DFT results

According to r2SCAN, orthorhombic LiNd4AgO8 [Cmmm, #65] has an n-type DOS effective mass of 3.2 m_0, a conduction band effective density of states N_c at 300 K of 1.4e+20 cm^-3, an energy separation to the next conduction band of 3.99 eV, a hole effective mass of 2.2 m_0, a m_h* (DOS) of 5.7 m_0 and a 300 K effective density of valence-band states N_V of 3.4e+20 cm^-3. At the r2SCAN+rVV10 level, Gd2O2ICl [P4mm] shows an n-type DOS effective mass of 3.3 m_0, a conduction band effective density of states N_c at 300 K of 1.5e+20 cm^-3, an energy of the next same-spin conduction band above the lowest conduction band of 0.09 eV, a separation between the spin-up and spin-down conduction band minima of 0.20 eV, a hole effective mass of 0.88 m_0 and a m_h* (DOS) of 2.7 m_0. According to r2SCAN, monoclinic Na2Cr2USe6 [C2/m, #12] has an n-type DOS effective mass of 1.3 m_0, a conduction band effective density of states N_c at 300 K of 3.9e+19 cm^-3, an energy of the next same-spin conduction band above the lowest conduction band of 0.49 eV, a separation between the spin-up and spin-down conduction band minima of 1.14 eV, a hole effective mass of 3.2 m_0 and a m_h* (DOS) of 2.6 m_0. At the r2SCAN+rVV10 level, monoclinic C7H2F4N2O [P21/c, #14] shows an n-type DOS effective mass of 0.71 m_0, a conduction band effective density of states N_c at 300 K of 1.5e+19 cm^-3, an energy separation to the next conduction band of 0.46 eV, a hole effective mass of 6.4 m_0, a m_h* (DOS) of 8.5 m_0 and a 300 K effective density of valence-band states N_V of 6.3e+20 cm^-3. At the r2SCAN level, rhombohedral Na3PaNp3S8 [R-3m, #166] shows an n-type DOS effective mass of 0.89 m_0, a conduction band effective density of states N_c at 300 K of 2.1e+19 cm^-3, an energy of the next same-spin conduction band above the lowest conduction band of 0.10 eV, a separation between the spin-up and spin-down conduction band minima of 0.50 eV, a hole effective mass of 23 m_0 and a m_h* (DOS) of 7.4 m_0. At the r2SCAN level, monoclinic Ca6SeS5 [C2/m, #12] shows an n-type DOS effective mass of 1.1 m_0, a conduction band effective density of states N_c at 300 K of 2.8e+19 cm^-3, an energy separation to the next conduction band of 0.69 eV, a hole effective mass of 0.88 m_0, a m_h* (DOS) of 1.5 m_0 and a 300 K effective density of valence-band states N_V of 4.6e+19 cm^-3. According to r2SCAN, rhombohedral BiMg2RhO6 [R3, #146] has an n-type DOS effective mass of 0.34 m_0, a conduction band effective density of states N_c at 300 K of 5.1e+18 cm^-3, an energy separation to the next conduction band of 2.76 eV, a hole effective mass of 3.6 m_0, a m_h* (DOS) of 8.9 m_0 and a 300 K effective density of valence-band states N_V of 6.7e+20 cm^-3. According to r2SCAN+U+rVV10, RbCrSbCl6 [C2] has an n-type DOS effective mass of 7.2 m_0, a conduction band effective density of states N_c at 300 K of 4.9e+20 cm^-3, an energy of the next same-spin conduction band above the lowest conduction band of 0.72 eV, a m_h* (DOS) of 22 m_0, a 300 K effective density of valence-band states N_V of 2.6e+21 cm^-3 and an energy separation to the next valence band of the same spin of 0.70 eV. At the r2SCAN+U+rVV10 level, tetragonal Fr2VCl5 [P4/mmm, #123] shows an n-type DOS effective mass of 9.5 m_0, a conduction band effective density of states N_c at 300 K of 7.4e+20 cm^-3, an energy of the next same-spin conduction band above the lowest conduction band of 1.07 eV, a hole effective mass of 11 m_0, a m_h* (DOS) of 9.7 m_0 and a 300 K effective density of valence-band states N_V of 7.5e+20 cm^-3. At the r2SCAN+rVV10 level, Tl3Ge2Br7 [I4/mmm] shows an n-type DOS effective mass of 0.83 m_0, a conduction band effective density of states N_c at 300 K of 1.9e+19 cm^-3, an energy separation to the next conduction band of 0.00 eV, a hole effective mass of 0.13 m_0, a m_h* (DOS) of 0.38 m_0 and a 300 K effective density of valence-band states N_V of 5.8e+18 cm^-3. According to r2SCAN+rVV10, C4H6O3 [P21/c] has an n-type DOS effective mass of 3.0 m_0, a conduction band effective density of states N_c at 300 K of 1.3e+20 cm^-3, an energy separation to the next conduction band of 0.19 eV, a hole effective mass of 9.1 m_0, a m_h* (DOS) of 11 m_0 and a 300 K effective density of valence-band states N_V of 9.2e+20 cm^-3. According to r2SCAN, monoclinic RbCoRhSe3 [P21/m, #11] has an n-type DOS effective mass of 3.9 m_0, a conduction band effective density of states N_c at 300 K of 1.9e+20 cm^-3, an energy of the next same-spin conduction band above the lowest conduction band of 0.05 eV, a hole effective mass of 3.2 m_0, a m_h* (DOS) of 4.7 m_0 and a 300 K effective density of valence-band states N_V of 2.6e+20 cm^-3.